Calculated properties

| Formula | Case | Functional | Remark | Desorption energy of the etching product [eV] |
|---|---|---|---|---|
| β-Ga2O3 (010), clean surface | reaction GaCl3(CO)* + 3 H* (on O) → Ga vacancy holding 3 H + GaCl3(CO)(g) at a top Ga atom (originally bonded to 3 O), 1.37 nm² cell | rev-vdW-DF2//r²SCAN+rVV10 | not checked against measurements; a state may be metastable; the surface is metastable, as it has a lower form | 2.16 |
| fluorinated (-111)-oriented slab of monoclinic ZrO2 with 18.0 × 10¹⁴ fluorine atoms per cm² | reaction ZrCl3* + F* → Zr vacancy + ZrFCl3(g) at a top Zr atom (originally bonded to already come out onto the surface, 6.4 Å from its site, and has 6 F), in a rebuilt form of the surface, 1.33 nm² cell | RPBE//r²SCAN+rVV10 | not checked against measurements; the surface has many rebuilt forms, and lower ones may exist; the surface is metastable, as it has a lower form | 0.60 |
| fluorinated α-Al2O3(0001), with 15.3 F per nm² | reaction AlCl2* + F* → Al vacancy + AlFCl2(g) at a top Al atom (originally bonded to 3 O and 3 F), 1.37 nm² cell | r²SCAN+rVV10 | not checked against measurements; a state may be metastable | 2.80 |
| a-HfO2 with 6.7 F/nm² | reaction Hf(py)2* + 4 F* → Hf vacancy + HfF4(py)2(g) (py = pyridine) at a top Hf atom (originally bonded to 5 F and 1 O), 1.19 nm² cell | ωB97M-V//r²SCAN+rVV10 | not checked against measurements; a state may be metastable; one patch of a glass that a learned potential made; the surface is metastable, as it has a lower form | 4.69 |
| SnF4 surface with (001) orientation | reaction Sn(CH3)2* + 2 F* → Sn vacancy + SnF2(CH3)2(g) at a top Sn atom (originally bonded to 6 F), 1.65 nm² cell | r²SCAN+rVV10 | not checked against measurements; a state may be metastable | 3.50 |
| Co(0001) with an adatom | reaction Co(HCOO)* → Co(HCOO)(g) at the added Co atom (originally bonded to 3 Co), 1.31 nm² cell | rev-vdW-DF2//r²SCAN+rVV10 | not checked against measurements; a state may be metastable | 4.12 |
| NiCl2 surface with (10-14) orientation | reaction Ni(CF3COO)2* → Ni vacancy + Ni(CF3COO)2(g) at a top Ni atom (originally bonded to 5 Cl), 1.44 nm² cell | HSE06-D3(BJ)//r²SCAN+rVV10 | not checked against measurements; another spin state is close in energy | 2.88 |
| MnCl2 surface with (10-14) orientation | reaction Mn(CO)* + 2 Cl* → Mn vacancy + MnCl2(CO)(g) at a top Mn atom (originally bonded to 5 Cl), 1.58 nm² cell | RPBE//r²SCAN+rVV10 | not checked against measurements | 0.94 |
| a-HfF4 | reaction Hf(acac)* + 3 F* → Hf vacancy + HfF3(acac)(g) at a top Hf atom (originally bonded to 6 F), 1.39 nm² cell | RPBE//r²SCAN+rVV10 | not checked against measurements; one site of one small amorphous model | 0.95 |
| ScF3(100) at its fivefold site | reaction Sc(CO)* + 3 F* → Sc vacancy + ScF3(CO)(g) at a top Sc atom (originally bonded to 5 F), 1.62 nm² cell | ωB97M-V//r²SCAN+rVV10 | not checked against measurements; the vacancy's form may be peculiar to r2SCAN+rVV10 | 5.55 |
| fluorinated hexagonal wurtzite (P6_3mc) ZnO(10-10) with 11.9 F/nm² | reaction Zn(NMe2)* + F* → Zn vacancy + ZnF(NMe2)(g) at a top Zn atom (originally bonded to 4 F and 1 O), 1.34 nm² cell | rev-vdW-DF2//r²SCAN+rVV10 | not checked against measurements; the surface is metastable, as it has a lower form | 2.75 |
| MgCl2(10-14) | reaction Mg(NH2)2* → Mg vacancy + Mg(NH2)2(g) at a top Mg atom (originally bonded to 5 Cl), 1.56 nm² cell | rev-vdW-DF2//r²SCAN+rVV10 | not checked against measurements | 4.06 |
| adatom-bearing Cu(111) | reaction Cu(Me2amd)* → Cu(Me2amd)(g) (Me2amd = N,N'-dimethylacetamidinate) at the added Cu atom (originally bonded to 3 Cu), 1.37 nm² cell | rev-vdW-DF2//r²SCAN+rVV10 | not checked against measurements | 2.96 |
| InF3 surface with (01-12) orientation | reaction In(OCH3)3* → In vacancy + In(OCH3)3(g) at a top In atom (originally bonded to 6 F), 1.17 nm² cell | ωB97M-V//r²SCAN+rVV10 | not checked against measurements | 5.40 |
| five-coordinate site of GaF3(01-12) | reaction GaCl* + 2 F* → Ga vacancy + GaF2Cl(g) at a top Ga atom (originally bonded to 5 F), 2.01 nm² cell | HSE06-D3(BJ)//r²SCAN+rVV10 | not checked against measurements; a state may be metastable | 3.86 |
| surface site with coordination number 5 on α-AlF3(01-12) | reaction Al(acac)3* → Al vacancy + Al(acac)3(g) at a top Al atom (originally bonded to 5 F), 1.92 nm² cell | rev-vdW-DF2//r²SCAN+rVV10 | not checked against measurements; a state may be metastable | 3.06 |
| (100) surface of β-ZrF4 | reaction ZrBr* + 3 F* → Zr vacancy + ZrF3Br(g) at a top Zr atom (originally bonded to 6 F), 1.54 nm² cell | RPBE//r²SCAN+rVV10 | not checked against measurements | 0.46 |
| fluorinated (111) facet of bixbyite Y2O3 carrying 3.1 F per square nanometre | reaction YCl2* + F* → Y vacancy + YFCl2(g) at a top Y atom (originally bonded to 3 O and 3 F), 1.94 nm² cell | r²SCAN+rVV10 | not checked against measurements; a state may be metastable | 8.72 |
| (100) surface of β-ZrF4 | reaction Zr(py)2* + 4 F* → Zr vacancy + ZrF4(py)2(g) (py = pyridine) at a top Zr atom (originally bonded to 6 F), 1.54 nm² cell | RPBE//r²SCAN+rVV10 | not checked against measurements; a state may be metastable | -0.37 |
| ZnF2(110) | reaction Zn(NH3)2* + 2 F* → Zn vacancy + ZnF2(NH3)2(g) at a top Zn atom (originally bonded to 5 F), 1.65 nm² cell | HSE06-D3(BJ)//r²SCAN+rVV10 | not checked against measurements; a state may be metastable | 3.67 |
| YF3 surface with (010) orientation | reaction Y(NH3)2* + 3 F* → Y vacancy + YF3(NH3)2(g) at a top Y atom (originally bonded to 8 F), 1.66 nm² cell | RPBE//r²SCAN+rVV10 | not checked against measurements; a state may be metastable | 1.51 |
| BaF2 surface with (111) orientation | reaction Ba* + 2 F* → Ba vacancy + BaF2(g) at a top Ba atom (originally bonded to 7 F), 1.48 nm² cell | ωB97M-V//r²SCAN+rVV10 | not checked against measurements | 6.19 |